First-principles data

| compound | space group | case | theory | remark | result |
|---|---|---|---|---|---|
| lanthanum antimonide (La2Sb) | I4/mmm | Pb_Sb, 1 of 10 replaced | LDA | - | density of states N(E) averaged over approximately E_F ± 0.4 eV 1.152 states/eV per atom |
| lithium copper phosphide (LiCu2P2) | I4/mmm | S_P, 10% S doping | PBE | - | density of states N(E) averaged over approximately E_F ± 0.4 eV 0.199 states/eV per atom |
| LiAg2 intermetallic | P-3m1 | Cd_Li, 1 of 9 replaced | LDA | - | density of states N(E) averaged over approximately E_F ± 0.4 eV 0.272 states/eV per atom |
| scandium iridium arsenide (ScIrAs) | P31m | N_i^0, 27-site supercell | LDA | - | density of states N(E) averaged over approximately E_F ± 0.4 eV 0.441 states/eV per atom |
| hafnium zirconium titanium silicide (HfZr2TiSi4) | Pm | - | PBE | - | density of states N(E) averaged over approximately E_F ± 0.4 eV 0.346 states/eV per atom |
| Nb3HfC2N2 | P-6m2 | - | r2SCAN | - | density of states N(E) averaged over approximately E_F ± 0.4 eV 0.340 states/eV per atom |
| tungsten hafnium titanium oxide (W2HfTiO8) | Pmmm | - | PBEsol | - | density of states N(E) averaged over approximately E_F ± 0.4 eV 0.448 states/eV per atom |
| Nb5C2N3 | Cm | Ta_Nb (site 3 of 5), 1 of 15 replaced | PBE | - | density of states N(E) averaged over approximately E_F ± 0.4 eV 0.451 states/eV per atom |
| ZnSiSb2 | R3m | - | vdW-DF-cx | - | density of states N(E) averaged over approximately E_F ± 0.4 eV 0.238 states/eV per atom |
| CSi5 | C2/m | - | PBE | - | density of states N(E) averaged over approximately E_F ± 0.4 eV 0.076 states/eV per atom |
| VScS2Se2 | P3m1 | N_S (next to 3 V), 1 of 8 replaced | r2SCAN | - | density of states N(E) averaged over approximately E_F ± 0.4 eV 0.400 states/eV per atom; spin polarization P close to the Fermi level 11.11 %; net magnetic moment of the simulation cell (spin only) 3.057 μB; highest spin magnetic moment among all atomic sites 0.761 μB |
| bismuth oxytelluride | I4/mmm | - | PW91 | - | density of states N(E) averaged over approximately E_F ± 0.4 eV 0.054 states/eV per atom |
| PtNi3GeSi3 | Pm | - | RPBE | - | density of states N(E) averaged over approximately E_F ± 0.4 eV 0.321 states/eV per atom |
| Ir3Ge7-type molybdenum antimonide | - | P_Sb (7-fold site), 1 of 28 replaced | LDA | doubtful | density of states N(E) averaged over approximately E_F ± 0.4 eV 0.689 states/eV per atom |
| AuSn4 intermetallic | C2/c | H_i^0, 30-site supercell | PBEsol | - | density of states N(E) averaged over approximately E_F ± 0.4 eV 0.387 states/eV per atom |
| MnFe6Co | Amm2 | neutral Co-on-Fe antisite (site 4 of 4), 32-atom cell | PBEsol | - | density of states N(E) averaged over approximately E_F ± 0.4 eV 1.045 states/eV per atom; spin polarization P close to the Fermi level 27.41 %; net magnetic moment of the simulation cell (spin only) 64.91 μB; highest spin magnetic moment among all atomic sites 2.332 μB |
| spinel GeFe2O4 | - | Cu_Ge, 1 of 4 replaced | PBE | - | density of states N(E) averaged over approximately E_F ± 0.4 eV 0.543 states/eV per atom; spin polarization P close to the Fermi level -65.41 %; net magnetic moment of the simulation cell (spin only) 34.92 μB; highest spin magnetic moment among all atomic sites 3.522 μB |
| ZrSi2 | Cmcm | - | r2SCAN | - | density of states N(E) averaged over approximately E_F ± 0.4 eV 0.228 states/eV per atom |
| RuNi6Al7 | P4/mmm | - | revPBE | - | density of states N(E) averaged over approximately E_F ± 0.4 eV 0.460 states/eV per atom |
| NbRu2Ir intermetallic | P4/mmm | v_Ir^0, 32-site supercell | PBEsol | - | density of states N(E) averaged over approximately E_F ± 0.4 eV 0.934 states/eV per atom |
| Nb3ZrSi2C6 | P3m1 | B_C (site 3 of 6), 1 of 18 replaced | PBE | doubtful: the average over energy may be far from the value at the Fermi level itself, and can even change the other way | density of states N(E) averaged over approximately E_F ± 0.4 eV 0.335 states/eV per atom |
| Rh2Ni3Al10 | P4/mmm | neutral Al vacancy (next to 6 Al and 4 Ni), 30-atom cell | PBE | - | density of states N(E) averaged over approximately E_F ± 0.4 eV 0.411 states/eV per atom |
| titanium tantalum carbide (TiTa3C3) | R3m | P_C (site 1 of 3), 16.7% P doping | AM05 | - | density of states N(E) averaged over approximately E_F ± 0.4 eV 0.396 states/eV per atom |
| Li2F | P-3m1 | O substituting for F, 1 in 9 | PBE+D3(BJ) | - | density of states N(E) averaged over approximately E_F ± 0.4 eV 0.119 states/eV per atom |
| TiHfBN | R3m | Se_B, 14.3% Se doping | PBE | - | density of states N(E) averaged over approximately E_F ± 0.4 eV 0.261 states/eV per atom |
| SrCuP | P63/mmc | neutral Sr vacancy, 24-atom cell | PBE | - | density of states N(E) averaged over approximately E_F ± 0.4 eV 0.216 states/eV per atom |
| TiSnSe4 | - | Sb substituting for Sn in a sheet, 25% Sb | PW91 | - | density of states N(E) averaged over approximately E_F ± 0.4 eV 0.276 states/eV per atom |
| palladium diselenide | Pbca | v_Se^0, 24-site supercell | optB88-vdW | - | density of states N(E) averaged over approximately E_F ± 0.4 eV 0.582 states/eV per atom |
| niobium vanadium nitride (NbVN2) | P-6m2 | Ta_Nb, 11.1% Ta doping | PBEsol | - | density of states N(E) averaged over approximately E_F ± 0.4 eV 0.216 states/eV per atom |
| Sn3Mn6YSiGe2 | P-6m2 | - | PBE | - | density of states N(E) averaged over approximately E_F ± 0.4 eV 0.546 states/eV per atom; spin polarization P close to the Fermi level -7.00 %; highest spin magnetic moment among all atomic sites 2.168 μB; mixing enthalpy with respect to P6/mmm YMn6Sn4Ge2 and P6/mmm YMn6Si4Ge2 35.56 meV atom⁻¹ |
| Ti5CN4 | C2/m | - | r2SCAN | - | density of states N(E) averaged over approximately E_F ± 0.4 eV 0.344 states/eV per atom |
| TaMoS3Se | P3m1 | I_Se, 1 of 4 replaced | PBE+D3(BJ) | - | density of states N(E) averaged over approximately E_F ± 0.4 eV 0.357 states/eV per atom |